Within r2SCAN+rVV10, rhombohedral K₃Tl₃SnBr₈ (R-3m, rhombohedral) is found to have an electron effective mass of 0.67 mₑ. Within r2SCAN+U, monoclinic Na₃Ga₃VO₈ (C2/m, monoclinic) is found to have an electron effective mass of 6.10 mₑ. Rb3Sr2UO6 (C2/m) was studied in r2SCAN+U, where its electron effective mass equals 2.40 mₑ. Within r2SCAN+U, triclinic CoV₃(PO₄)₆ (P1, triclinic) is found to have an electron effective mass of 10.00 mₑ.